First-principles data

* a bilayer of H-WSeTe (Se-W-Te from the bottom) on H-WSeTe (Te-W-Se from the bottom) with its upper layer shifted 5/12 of the cell's long diagonal from AbA AcA stacking, sites lettered from the bottom, anions in capitals, AbA BaB is at 1/3: r2SCAN+rVV10 (remark: not checked against measurements) ΔE relative to AbA BaB stacking 10.33 meV per unit cell, interlayer spacing d (between the facing atomic planes) 3.285 Å